First-principles data

| formula | case | theory | remark | result |
|---|---|---|---|---|
| α-cristobalite SiO2(101) slab with a surface F density of 4.9 atoms/nm² | Cl atom (bonded to Ta; Cl-Ta 2.23 Å) of intact adsorbed TaCl5, coverage = 0.61/nm2 | PBEsol ΔSCF on r²SCAN+rVV10 geometries | not checked against measurements | Cl 2p3/2 CLS relative to gas-phase TaCl5 (Cl bonded to Ta, averaged over 5 atoms) 0.06 eV |
| hydroxylated bixbyite In2O3(111) surface with 3.4 bridging OH groups per nm² | N atom (in C4H12NSi; bonded to 2 C and Si, and to In of the surface) of the adsorbed product of the step O-H* + SiH2(NEt2)2 → O-SiH2(NEt2)* + HNEt2, coverage = 0.56/nm2 | r²SCAN on r²SCAN+rVV10 geometries | the product may have lower forms | atoms-in-molecules (AIM) charge on N in the ground state -1.46 e; Bader atomic charge q(N) in the core-hole final state, hole charge counted -1.31 e; adsorbate Bader electron gain in the core-hole state (overstates charge transfer) 0.23 |
| gaseous PH2(CF3) | name: (trifluoromethyl)phosphine | G0W0@ωB97X-D3(BJ)//ωB97X-D3(BJ) | not checked against measurements | binding energy of occupied level 8 counted down from the HOMO, degenerate levels counted once 20.3 eV; binding energy of occupied level 9 counted down from the HOMO, degenerate levels counted once 22.0 eV; binding energy of occupied level 10 counted down from the HOMO, degenerate levels counted once 24.0 eV; binding energy of occupied level 11 counted down from the HOMO, degenerate levels counted once 38.3 eV; binding energy of occupied level 12 counted down from the HOMO, degenerate levels counted once 40.8 eV |
| In-Ga-O in the amorphous phase (In:Ga at. ratio 2:1) | In atom (with a share of the trapped electrons; neighbours O at 2.14, 2.29, 2.37 and 2.49 Å; H at 2.03 Å; nearest metal Ga at 2.77 Å; 1.65 Å from the defect) at an O vacancy holding one H (charge -1; as H on metal; the missing O was bonded to 1 In and 2 Ga; nearest metals In at 1.7 Å, Ga at 1.9 Å, Ga at 2.4 Å, In at 3.2 Å and Ga at 3.4 Å) | HSE06 ΔSCF on r²SCAN geometries | not checked against measurements; a learned potential made the glass; it may ionize in a larger cell; metals trap two of the electrons, and in HSE06 such forms are almost never as stable as charge +1; without the cell's charged background, about 0.2 eV higher per unit of positive charge | In 3d XPS binding energy shift vs. the mean over In atoms in the defect-free film -0.34 eV |